{"compound": "N vacancy near the interface of SiO2 on the polar faces of GaN", "system": "d = 5.9 Å from interface 2 into GaN, (000-1) N-face of GaN abutting SiO2, NN: 4 Ga", "method": "HSE06 hybrid DFT", "remark": "one site in one model; a metastable level; this method missed its lab check", "thermodynamic charge transition level ε(+2/+1) referenced to the GaN valence band maximum [eV]": 0.40, "CTL (+2/+1) depth below the GaN CBM [eV]": 2.82, "trap energy ET − EV for the +2/+1 transition, with respect to the a-SiO2 valence band [eV]": 1.47, "EC − Et (+2/+1, a-SiO2) [eV]": 6.00}
{"compound": "H-covered Ge(001)-2×1", "system": "reaction SiH2(g) + H* → SiH3* (insertion in a surface bond) at a surface Sn atom next to Ge, lateral cell area of 2.56 nm²", "method": "RPBE//r2SCAN+rVV10", "remark": "not checked against measurements; a structure isn't fully relaxed", "energy of reaction, from isolated reactants to product [eV]": -2.71}
{"compound": "gaseous Mo(SiClF2)Cl3", "method": "ωB97M-V//ωB97X-D3(BJ)", "remark": "the singlet is spin-contaminated, so the true gap may be twice this", "energy of the singlet state with respect to the triplet state [kJ mol⁻¹]": 37.6}
{"compound": "+2 charge state of the peroxide created when holes self-trap in amorphous 1:1:2 In-Ga-Zn oxide", "system": "on atoms within a few angstroms of one oxygen site at the valence band top, originally bonded to zinc atoms at 1.83, 1.91 and 1.92 Å", "method": "r2SCAN meta-GGA", "remark": "a learned potential made the glass; not checked against measurements, and a related check on crystals missed; a single hole may be bound too weakly; one site in one model; the holes would rather be in the valence band", "correlation energy U [eV]": 0.36}
{"compound": "Ta2N", "space_group": "P-31m", "system": "oxygen trapped by the tantalum vacancy, O coordination: 5 Ta + 2 N", "method": "r2SCAN+rVV10 on rescaled r2SCAN geometries", "remark": "not checked against measurements", "interstitial O–vacancy binding energy without zero-point correction (positive = attractive) [eV]": 1.53, "vacancy trap binding energy for the oxygen interstitial (attraction positive, r2SCAN ZPVE included) [eV]": 1.53}
{"compound": "4H-SiC", "space_group": "P63mc", "system": "defect pair of a missing silicon atom and a substitutional magnesium impurity at the silicon site (v_{Si}–Mg_{Si}), 4H polytype, charge +1, spin 3/2, on the quasi-cubic site of Si and the quasi-cubic site of Si, about C1 symmetry, nucleus: Si with 4 C at 1.85 to 1.90 Å, 1.85 Å from the atom with the most spin", "method": "HSE06 hybrid DFT", "remark": "a state with opposed spins is lower; the ground state is unsure", "spin density integrated over the atom's Voronoi cell [electrons]": 0.015, "s-projected spin magnetization within the atom's PAW sphere [electrons]": -0.006, "Np↑ − Np↓ in the atom's PAW sphere [electrons]": -0.014, "integrated d spin density inside the atomic PAW sphere [electrons]": 0.021}
{"compound": "alpha-phase Al2O3 with a clean exposed (0001) plane", "system": "ordered monolayer of the carboxylic acid C13H23F3O2 (R-COOH → RCOO* + H*, R = 12,12,12-trifluorododecyl, H* on a surface anion), packing density 2.56 molecules/nm², 1 per supercell", "method": "rev-vdW-DF2", "remark": "this kind of calculation missed its lab check; such tilts were far too large", "tilt angle of the tails relative to the surface normal [deg]": 60}
{"compound": "single Zn atom on Se-deficient freestanding monolayer 1H-WSe2, one Se atom removed from the top surface", "system": "adsorbed from above, 80-atom sheet supercell", "method": "HSE06+rVV10 on r2SCAN+rVV10 geometries", "absolute HOMO level on the vacuum scale, atom side [eV]": -5.66, "lowest unoccupied level relative to vacuum on the atom side [eV]": -3.93}
{"compound": "layer of CHC adsorbed on the silicon-terminated (021) face of C49-TiSi2 (indexed with a < c < b)", "system": "lateral cell area: 1.36 nm²", "method": "optB88-vdW//rev-vdW-DF2", "remark": "not checked against measurements; the surface itself rearranges", "ΔEf per adsorbate at 15.5 nm^-2 vs. CH4(g) and H2(g), mean [eV]": 3.58}
{"compound": "reaction Al(CH3CH(CH2)CH3)2(Cp)* → Al(CH3CH(CH2)CH3)2* + (Cp)* on Al-terminated RuAl(100)", "method": "r2SCAN+rVV10//rev-vdW-DF2", "remark": "this method puts whole depositions too far uphill", "reaction energy E_rxn, non-interacting separate adsorbates [eV]": 0.06}
{"compound": "SiO2 on the polar faces of 4H-SiC (model 3)", "system": "C atom (bonded to 4 Si at 1.88 Å; 6.4 Å into the 4H-SiC from the interface at the Si face (0001) of 4H-SiC) in a stack", "method": "r2SCAN ΔSCF on HSE06 geometries", "remark": "atoms' shifts narrowly missed their lab check; one small model of the interface", "core-level shift (CLS) of C 1s from its mean binding energy at interior sites of the 4H-SiC [eV]": -0.02}
{"compound": "the reaction AlHCl2* → AlHCl* + Cl* on Al-terminated γ-TiAl(110)", "method": "r2SCAN+rVV10//rev-vdW-DF2", "remark": "the same calculation in rev-vdW-DF2 missed its lab check; the slab's lower magnetic state isn't used", "activation barrier relative to the adsorbed reactant [eV]": 0.44, "ETS relative to the gas-phase reactant [eV]": -1.73}